CuGa3As2Te2 (space group P-4m2), (001) surface, ending in half a plane of Cu over Te; r2SCAN+rVV10; outer atoms move out from slab middle (Cu): -1.21 Å
(010) Mg2HgSe3 surface (space group Cc, No. 9), MgHgSe2-terminated, with Mg2Se2 beneath; r2SCAN+rVV10; outer atoms move out from slab middle (Se): 0.17 Å; outer atoms move out from slab middle (Hg): -0.51 Å; outer atoms move out from slab middle (Mg): -0.48 Å
(101) Y5MgCu4 surface (space group P4/mmm, No. 123), terminated by half a layer of YMg, with Y beneath; DFT-r2SCAN; outer atoms move out from slab middle (Y): -0.17 Å; outer atoms move out from slab middle (Mg): -0.15 Å
(100) CaCu2Al5 surface (space group Immm, No. 71), CaCu2Al5-terminated, with CaCu2Al5 beneath; DFT-r2SCAN; outer atoms move out from slab middle (Ca): -0.07 Å; outer atoms move out from slab middle (Cu): -0.06 Å; outer atoms move out from slab middle (Al): 0.01 Å
(010) MgGaF5 surface (space group C222_1, No. 20), terminated by 2 F, with Mg beneath; DFT-r2SCAN; outer atoms move out from slab middle (F): -0.08 Å
(100) lanarkite-type Pb2MoO5 surface, O-terminated, with Mo beneath; DFT-r2SCAN; outer atoms move out from slab middle (O): -0.22 Å
(105) Ba2Cu2CoO2S2 surface (space group I4/mmm, No. 139), terminated by half a layer of O, with Cu beneath; DFT-r2SCAN; outer atoms move out from slab middle (O): -0.40 Å
(010) TaVO4 surface (space group C2/m, No. 12), TaVO4-terminated, with TaVO4 beneath; r2SCAN+U; outer atoms move out from slab middle (V): 0.02 Å; outer atoms move out from slab middle (Ta): -0.08 Å
(0001) Ba6Y2W3O18 surface (space group R-3m, No. 166), Ba-terminated, with 3 O beneath; DFT-r2SCAN; outer atoms move out from slab middle (Ba): -0.25 Å
(11-20) Sc3Rh4Cu surface (space group R-3m, No. 166), Sc3Rh4Cu-terminated, with Sc3Rh4Cu beneath; DFT-r2SCAN; outer atoms move out from slab middle (Sc): 0.04 Å; outer atoms move out from slab middle (Rh): -0.13 Å; outer atoms move out from slab middle (Cu): -0.09 Å
(001) Sr2Cu2ZnO2S2 surface (space group I4/mmm, No. 139), terminated by half a layer of Cu, with S beneath; DFT-r2SCAN; outer atoms move out from slab middle (Cu): -0.46 Å
Ba3MgO (space group Pm-3m), (111) surface, ending in half a plane of O over Ba3Mg; r2SCAN+rVV10; outer atoms move out from slab middle (O): -0.68 Å
β-brass (CuZn), (110) surface, CuZn-terminated, with CuZn beneath; DFT-r2SCAN; outer atoms move out from slab middle (Cu): -0.09 Å; outer atoms move out from slab middle (Zn): 0.12 Å
(110) Heusler ScPd2Sn surface (space group Fm-3m, No. 225), ScPd2Sn-terminated, with ScPd2Sn beneath; DFT-r2SCAN; outer atoms move out from slab middle (Sc): 0.02 Å; outer atoms move out from slab middle (Pd): -0.15 Å; outer atoms move out from slab middle (Sn): 0.07 Å
(001) paramontroseite VO2 surface, O-terminated, with O and V beneath; DFT-r2SCAN; outer atoms move out from slab middle (O): -0.11 Å
(100) TeO2 surface (space group C2/c, No. 15), O-terminated, with Te beneath; r2SCAN+rVV10; outer atoms move out from slab middle (O): -0.05 Å